Simulation summary

With rev-vdW-DF2, we obtain for Mo(CO)6 adsorbed on clean cubic TaN(100) (distorted) (molecular adsorption, coverage 0.65 nm⁻²) (remark: the thin slab distorts; the surface is metastable, as it has a lower form) a shortest bond from adsorbate C to surface Ta of 2.06 Å.